Computed values

Crystal & Symmetry & Theory & Result \\
\hline
tetragonal MgLa$_{5}$S$_{8}$ & I$\bar{4}$, tetragonal & DFT (r2SCAN) & imaginary dielectric function ε$_{2}$ (interband only) at 0.5 eV 11; imaginary dielectric function ε$_{2}$ (interband only) at 0.75 eV 5.1; imaginary dielectric function ε$_{2}$ (interband only) at 1 eV 2.0; imaginary dielectric function ε$_{2}$ (interband only) at 1.25 eV 1.6; imaginary dielectric function ε$_{2}$ (interband only) at 1.5 eV 1.2; imaginary dielectric function ε$_{2}$ (interband only) at 2 eV 1.1 \\
La6CSe3S2 & C2/m & r2SCAN+rVV10 & imaginary dielectric function ε$_{2}$ (interband only) at 0.5 eV 52; imaginary dielectric function ε$_{2}$ (interband only) at 0.75 eV 23; imaginary dielectric function ε$_{2}$ (interband only) at 1 eV 10; imaginary dielectric function ε$_{2}$ (interband only) at 1.25 eV 4.2; imaginary dielectric function ε$_{2}$ (interband only) at 1.5 eV 2.3; imaginary dielectric function ε$_{2}$ (interband only) at 2 eV 2.9 \\
hexagonal Pd$_{2}$Mg$_{4}$GeSi & P$\bar{6}$m2, hexagonal & DFT (r2SCAN) & imaginary dielectric function ε$_{2}$ (interband only) at 0.5 eV 21; imaginary dielectric function ε$_{2}$ (interband only) at 0.75 eV 16; imaginary dielectric function ε$_{2}$ (interband only) at 1 eV 11; imaginary dielectric function ε$_{2}$ (interband only) at 1.25 eV 13; imaginary dielectric function ε$_{2}$ (interband only) at 1.5 eV 18; imaginary dielectric function ε$_{2}$ (interband only) at 2 eV 21 \\
orthorhombic SrSeF & Immm, orthorhombic & DFT (r2SCAN) & imaginary dielectric function ε$_{2}$ (interband only) at 0.5 eV 0.00; imaginary dielectric function ε$_{2}$ (interband only) at 0.75 eV 0.00; imaginary dielectric function ε$_{2}$ (interband only) at 1 eV 0.00; imaginary dielectric function ε$_{2}$ (interband only) at 1.25 eV 0.00; imaginary dielectric function ε$_{2}$ (interband only) at 1.5 eV 0.00; imaginary dielectric function ε$_{2}$ (interband only) at 2 eV 1.5 \\
tetragonal In$_{2}$Pd$_{8}$P & P4/mmm, tetragonal & DFT (r2SCAN) & imaginary dielectric function ε$_{2}$ (interband only) at 3 eV 11; imaginary dielectric function ε$_{2}$ (interband only) at 5 eV 5.3 \\
tetragonal RuLiAs & P4/nmm, tetragonal & DFT (r2SCAN) & imaginary dielectric function ε$_{2}$ (interband only) at 0.5 eV 7.5; imaginary dielectric function ε$_{2}$ (interband only) at 0.75 eV 8.3; imaginary dielectric function ε$_{2}$ (interband only) at 1 eV 8.6; imaginary dielectric function ε$_{2}$ (interband only) at 1.25 eV 9.0; imaginary dielectric function ε$_{2}$ (interband only) at 1.5 eV 7.0; imaginary dielectric function ε$_{2}$ (interband only) at 2 eV 17 \\
tetragonal Pd$_{15}$Hf$_{4}$Mg & P4/mmm, tetragonal & DFT (r2SCAN) & imaginary dielectric function ε$_{2}$ (interband only) at 3 eV 21; imaginary dielectric function ε$_{2}$ (interband only) at 5 eV 7.9 \\
Ba3Pt2Bi4 & C2/m & r2SCAN+rVV10 & imaginary dielectric function ε$_{2}$ (interband only) at 3 eV 10; imaginary dielectric function ε$_{2}$ (interband only) at 5 eV 6.9 \\
rhombohedral La$_{4}$Te$_{3}$S & R$\bar{3}$m, rhombohedral & r2SCAN+rVV10 & imaginary dielectric function ε$_{2}$ (interband only) at 0.5 eV 75; imaginary dielectric function ε$_{2}$ (interband only) at 0.75 eV 28; imaginary dielectric function ε$_{2}$ (interband only) at 1 eV 9.7; imaginary dielectric function ε$_{2}$ (interband only) at 1.25 eV 5.1; imaginary dielectric function ε$_{2}$ (interband only) at 1.5 eV 3.8; imaginary dielectric function ε$_{2}$ (interband only) at 2 eV 3.2 \\
orthorhombic SnCo$_{2}$Sc$_{2}$ & Cmmm, orthorhombic & DFT (r2SCAN) & imaginary dielectric function ε$_{2}$ (interband only) at 3 eV 16; imaginary dielectric function ε$_{2}$ (interband only) at 5 eV 7.9 \\
rhombohedral In$_{4}$La$_{2}$CaBa & R$\bar{3}$m, rhombohedral & DFT (r2SCAN) & imaginary dielectric function ε$_{2}$ (interband only) at 0.5 eV 48; imaginary dielectric function ε$_{2}$ (interband only) at 0.75 eV 26; imaginary dielectric function ε$_{2}$ (interband only) at 1 eV 22; imaginary dielectric function ε$_{2}$ (interband only) at 1.25 eV 27; imaginary dielectric function ε$_{2}$ (interband only) at 1.5 eV 27; imaginary dielectric function ε$_{2}$ (interband only) at 2 eV 23 \\
HfFe4Zn & F-43m & DFT (r2SCAN) & imaginary dielectric function ε$_{2}$ (interband only) at 0.5 eV 78; imaginary dielectric function ε$_{2}$ (interband only) at 0.75 eV 88; imaginary dielectric function ε$_{2}$ (interband only) at 1 eV 47; imaginary dielectric function ε$_{2}$ (interband only) at 1.25 eV 38; imaginary dielectric function ε$_{2}$ (interband only) at 1.5 eV 30; imaginary dielectric function ε$_{2}$ (interband only) at 2 eV 19 \\